Simulation summary

* InAl3P2As2 in Pm, (001) plane strained biaxially by +0.8%: PBE a-axis lattice constant 7.059 Å, b-axis lattice constant 4.078 Å, cell parameter along the c axis 7.004 Å, D_calc 3.562 g/cm3, average nearest-neighbor distance ⟨d_NN⟩ 2.455 Å, smallest first-neighbour distance of aluminum 2.426 Å
* Y3TlZnP4 in P-43m, at 1 GPa: PBE a-axis lattice constant 6.436 Å, D_calc 4.114 g/cm3, average nearest-neighbor distance ⟨d_NN⟩ 2.629 Å, smallest first-neighbour distance of zinc 2.494 Å, first-shell Zn bond distance (max.) 2.494 Å, ΔV/V_0 -2.377 %
* TiSiO4 in P2: HSE06 calculated energy band gap 5.29 eV
* HfSn2GeO8 in Cmm2: r2SCAN ΔH_f -2.34 eV per atom